With DFT (r2SCAN), we obtain for a free-standing (111) slab, 0.66 nm thick, of metallic rhodium [Fm-3m] (thickness: 3 atomic layers, top-side adsorbate: ordered Cl at 8 atoms/nm², temperature: 300 K, transport direction: [1-21]) (remark: not checked against measurements; the adsorbed atoms are so close that they probably repel and overlap) a ballistic conductance per unit width at E − E_F = -0.2 eV of 14.6 G₀/nm, a ballistic conductance per unit width at E − E_F = -0.1 eV of 14.5 G₀/nm, a ballistic conductance per unit width at E − E_F = +0.1 eV of 12.7 G₀/nm and a ballistic conductance per unit width at E − E_F = +0.2 eV of 12.9 G₀/nm.